Mn4Pd8MgZnBi2 (C2/m, no. 12) by HISS -> theoretical bandgap 0.00 eV
CdSbO2F (P21/m, no. 11), uniaxial [010] strain of +1% by HSEsol -> theoretical bandgap 2.99 eV